First-principles data

gaseous AuC10H17N2 in the saturated vapor over solid Au2(C10H17N2)2 (C10H17N2 has SMILES CC1(C)CC2CC(C)(C)[N-]C2=N1), molecular crystal, space group Pbca, 4 formula units per primitive cell | r2SCAN+rVV10//rev-vdW-DF2 (remark: the same calculation in rev-vdW-DF2 missed its lab check on differences between like compounds; melting and decomposition are ignored) | mole fraction in the saturated vapor at a total pressure of 1 Torr 9.2e-18
gaseous Mn2(C4H14NSi2)4 in the saturated vapor over solid Mn2(C4H14NSi2)4 (C4H14NSi2 has SMILES C[SiH](C)[N-][SiH](C)C), molecular crystal, space group P-1, 1 formula unit per primitive cell | rev-vdW-DF2 (remark: this method missed its lab check on differences between like compounds; melting and decomposition are ignored; this method overstates metal-organics' vapor pressures, on average over tenfold; the crystal's bond lengths may be wrong, to judge by measurements; a very soft mode may overstate the entropy and pressure; this functional's sublimation energies depend on the pseudopotentials) | mole fraction in the saturated vapor at a total pressure of 1 Torr 0.81
gaseous V2(OiPr)8 in the saturated vapor over solid V2(OiPr)8, molecular crystal, space group P-1, 1 formula unit per primitive cell | rev-vdW-DF2 (remark: this method missed its lab check on differences between like compounds; melting and decomposition are ignored; this method overstates metal-organics' vapor pressures, on average over tenfold; this functional's sublimation energies depend on the pseudopotentials) | mole fraction in the saturated vapor at a total pressure of 1 Torr 2.1e-07
gaseous In2(C4H7O3)2(Me)4 in the saturated vapor over solid In2(C4H7O3)2(Me)4 (C4H7O3 has SMILES COC(=O)C(C)[O-]), molecular crystal, space group P1, 1 formula unit per primitive cell | rev-vdW-DF2 (remark: this method missed its lab check on differences between like compounds; melting and decomposition are ignored; this method overstates metal-organics' vapor pressures, on average over tenfold; a very soft mode may overstate the entropy and pressure; this functional's sublimation energies depend on the pseudopotentials) | mole fraction in the saturated vapor at a total pressure of 1 Torr 1
gaseous Dy2C20Cl2H20 in the saturated vapor over solid Dy(C5H5)2Cl, chain structure, space group P212121, 4 formula units per primitive cell | rev-vdW-DF2 (remark: this method missed its lab check on differences between like compounds; melting and decomposition are ignored; this method overstates metal-organics' vapor pressures, on average over tenfold; a very soft mode may overstate the entropy and pressure; this functional's sublimation energies depend on the pseudopotentials) | mole fraction in the saturated vapor at a total pressure of 1 Torr 1
gaseous InAsC12H28 in the saturated vapor over solid In2(C8H18As)2(Et)4 (C8H18As has SMILES CC(C)(C)[As-]C(C)(C)C), molecular crystal, space group P2/c, 2 formula units per primitive cell | r2SCAN-D4//rev-vdW-DF2 (remark: the same calculation in rev-vdW-DF2 missed its lab check on differences between like compounds; melting and decomposition are ignored; this method overstates metal-organics' vapor pressures, on average over tenfold) | mole fraction in the saturated vapor at a total pressure of 1 Torr 0.0011
gaseous Ga2(C2H6NO)2(Et)4 in the saturated vapor over solid Ga2(C2H6NO)2(Et)4 (C2H6NO has SMILES NCC[O-]), molecular crystal, space group P21/c, 2 formula units per primitive cell, hypothetical packing copied from the Al analogue | rev-vdW-DF2 (remark: this method missed its lab check on differences between like compounds; melting and decomposition are ignored; this method overstates metal-organics' vapor pressures, on average over tenfold; the molecule's bonding changes as it leaves the crystal; this functional's sublimation energies depend on the pseudopotentials) | mole fraction in the saturated vapor at a total pressure of 1 Torr 0.51
gaseous AlC6H20PSi2 in the saturated vapor over solid Al3(C6H18PSi2)3H6 (C6H18PSi2 has SMILES C[Si](C)(C)[P-][Si](C)(C)C), molecular crystal, space group P63 | r2SCAN-D4//rev-vdW-DF2 (remark: the same calculation in rev-vdW-DF2 missed its lab check on differences between like compounds; melting and decomposition are ignored; this method overstates metal-organics' vapor pressures, on average over tenfold) | mole fraction in the saturated vapor at a total pressure of 1 Torr 1.8e-06
gaseous GaC9H23N2 in the saturated vapor over solid Ga2(tBu)4(CH5N2)2 (CH5N2 has SMILES C[N-]N), molecular crystal, space group P21/c, 2 formula units per primitive cell, hypothetical packing copied from the Al analogue, an ordered model of a disordered crystal | r2SCAN-D4//rev-vdW-DF2 (remark: the same calculation in rev-vdW-DF2 missed its lab check on differences between like compounds; melting and decomposition are ignored; this method overstates metal-organics' vapor pressures, on average over tenfold) | mole fraction in the saturated vapor at a total pressure of 1 Torr 0.00019